DFT results

With r2SCAN+rVV10//rev-vdW-DF2, we obtain for adsorbed PH<sub>3</sub> on Co(0001) (remark: the same calculation in rev-vdW-DF2 missed its lab check; some starts fell apart, so it may be short-lived) an E<sub>ads</sub> (negative if bound) of -1.43 eV.
With HSE06-D3//r2SCAN+rVV10, we obtain for SiH<sub>2</sub>Cl<sub>2</sub> adsorbed on an amorphous Si<sub>2</sub>N<sub>2</sub>O surface terminated with 1.7 NH<sub>2</sub>, 3.4 OH and 3.4 NH groups per nm² (coverage 0.85 per nm², intact) (remark: not checked against measurements; one small patch, and a learned potential made the glass; the surface is metastable, as it has a lower form) an adsorption energy E<sub>ads</sub> (negative = exothermic) of -0.62 eV.
With RPA@PBEsol//r2SCAN+rVV10, we obtain for Mo(CO)6 on clean Si(100)-p(2×2) with buckled dimers (0.85 intact molecules per nm²) (remark: not checked against measurements; at best metastable, as a reacted form is lower in r2SCAN+rVV10) an adsorption energy E<sub>ads</sub> (negative = exothermic) of -0.47 eV.
Calculations on BCl<sub>3</sub> adsorbate on a bare β-Ga<sub>2</sub>O<sub>3</sub>(010) slab (coverage 0.73 per nm², intact) with HSE06-D3//r2SCAN+rVV10 (remark: not checked against measurements; the surface is metastable, as it has a lower form; at best metastable, as a reacted form is lower in r2SCAN+rVV10) yield an adsorption energy E<sub>ads</sub> (negative = exothermic) of -2.47 eV.
With RPBE-D3//r2SCAN+rVV10, we obtain for hexafluoroacetylacetone (enol) adsorbed on hydroxylated monoclinic HfO2(-111), with 2.3 terminal OH and 2.3 bridging OH per nm² (coverage 0.76 per nm², intact) (remark: not checked against measurements; at best metastable, as a reacted form is lower in r2SCAN+rVV10; a bond of the surface opens) an adsorption energy E<sub>ads</sub> (negative = exothermic) of -0.78 eV.
Calculations on tBuNH2 adsorbed on hydroxylated α-Al2O3(0001), with 15.3 bridging OH per nm² (coverage 0.73 per nm², intact) with HSE06-D3//r2SCAN+rVV10 (remark: not checked against measurements) yield an adsorption energy E<sub>ads</sub> (negative = exothermic) of -0.69 eV.
Calculations on thiophene adsorbed on amorphous SiO2 with 4.1 OH per nm² (coverage 0.69 per nm², intact) with ωB97M-V//r2SCAN+rVV10 (remark: the same calculation in r2SCAN+rVV10 missed its lab check; one small patch, and a learned potential made the glass; the surface is metastable, as it has a lower form) yield an adsorption energy E<sub>ads</sub> (negative = exothermic) of -0.69 eV.
Calculations on AlMe2Cl adsorbed on Cu(100), with half a layer of Cl in fourfold hollows (c(2×2)) (coverage 0.99 per nm², intact) with rev-vdW-DF2 (remark: not checked against measurements; counts from the monomer, though the vapour can be largely dimers) yield an adsorption energy E<sub>ads</sub> (negative = exothermic) of -0.51 eV.
Calculations on H2S adsorbed on fluorinated monoclinic ZrO2(-111), with 18.0 F per nm² (coverage 0.75 per nm², intact) with RPA@PBEsol//r2SCAN+rVV10 (remark: not checked against measurements; the surface is metastable, as it has a lower form; a bond of the surface opens) yield an adsorption energy E<sub>ads</sub> (negative = exothermic) of -0.57 eV.
Calculations on benzaldehyde adsorbed on amorphous Si3N4 with 4.3 NH2 and 4.3 NH per nm² (coverage 0.86 per nm², intact) with ωB97M-V//r2SCAN+rVV10 (remark: not checked against measurements; one small patch, and a learned potential made the glass; the surface is metastable, as it has a lower form; at best metastable, as a reacted form is lower in r2SCAN+rVV10) yield an adsorption energy E<sub>ads</sub> (negative = exothermic) of -0.86 eV.
Calculations on Si<sub>2</sub>H<sub>6</sub> on O-precovered Ru(0001) (11.8 O/nm²) (1.02 nm² cell) with RPBE//rev-vdW-DF2 (remark: the same calculation in rev-vdW-DF2 missed its lab check on clean surfaces; it may split as it lands) yield an E<sub>ads</sub> (negative if bound) of 0.40 eV.
With ωB97M-V//r2SCAN+rVV10, we obtain for CO on the fluorinated rutile TiO<sub>2</sub>(110) surface carrying 5.2 terminal and 5.2 bridging F atoms per nm² (coverage 0.87 per nm², intact) (remark: not checked against measurements; depends on the slab's thickness; the surface is metastable, as it has a lower form) an adsorption energy E<sub>ads</sub> (negative = exothermic) of -0.15 eV.